Computed values

Within PET-OMAD-S (machine-learned potential), PtPd2Ni3Si3 [Amm2] (+1.6% biaxial strain in the (010) plane, other dimensions held) is found to have an E_strain of 8.386 meV per atom and an average in-plane stress (σxx + σyy)/2 (tensile > 0) of 6.481 GPa.